Computed values

[HSE06 on r2SCAN geometries] Si [Fd-3m], In on Si's site at the perfect screw dislocation, Burgers vector 1/2⟨110⟩, line along ⟨110⟩, core structure: glide set, reconstructed with a double period, one defect per 15.4 Å of line (remark: the same calculation in r2SCAN missed its lab check): binding energy to the dislocation (positive if they attract, charge -1) = 0.54 eV, binding energy to the dislocation (positive if they attract, charge 0) = 0.81 eV
[dielectric-dependent r2SCAN hybrid on r2SCAN geometries] carborundum (SiC) [#186], S on C's site at the C core of the basal 90° Shockley partial, 4H polytype, Burgers vector 1/3⟨1-100⟩, line along ⟨11-20⟩, glide plane (0001), core structure: glide set, with the double-period reconstruction, one defect per 12.3 Å of line (remark: the same calculation in r2SCAN missed its lab check in Si; the clean core has a lower form, which was corrected for): binding energy to the dislocation (positive if they attract, Fermi level at mid-gap, charge +1 at the core and +2 in the bulk) = 1.60 eV
[HSE06 on r2SCAN geometries] gallium monoarsenide (GaAs) [#216], S on As's site at the As core of the Lomer edge dislocation, Burgers vector 1/2⟨110⟩, line along ⟨110⟩, glide plane (001), core structure: 5/7 ring, one defect per 16.0 Å of line (remark: the same calculation in r2SCAN missed its lab check in Si; includes the potential of a charged line, which depends on the cell; the crystal between the cell's cores is strongly sheared): binding energy to the dislocation (positive if they attract, Fermi level 0.28 eV above the valence band) = 0.39 eV, binding energy to the dislocation (positive if they attract, Fermi level 0.69 eV above the valence band) = 0.39 eV